Sc2Sb in P4/nmm, (101) surface, 3.7 Å film
functional: HISS+SOC
calculated band gap E_g: 0.00 eV

Al4Mn, thin film exposing the (110) face, slab thickness ca. 9 Å, Miller indices {210} in the underlying cubic lattice, Ga substitution at the outermost Al positions
functional: r2SCAN
calculated band gap E_g: 0.00 eV